First-principles data

| crystal | symmetry | system | method | thermoelectric power at 900 K and a carrier density of 1e+18 cm⁻³ [μV/K] | thermoelectric power at 900 K and a carrier density of 1e+19 cm⁻³ [μV/K] | thermoelectric power at 900 K and a carrier density of 1e+20 cm⁻³ [μV/K] | thermoelectric power at 900 K and a carrier density of 1e+21 cm⁻³ [μV/K] |
|---|---|---|---|---|---|---|---|
| KMo3Se3 | P63/m | n-type carriers | HSE06 + spin-orbit coupling | -4 | -4 | -2 | -34 |